DFT results

HfRuBe₂ (Cmcm) by DFT (r2SCAN) => density 9.63 g/cm³, cohesive energy 5.35 eV/atom, states at Fermi level 0.439 per eV per atom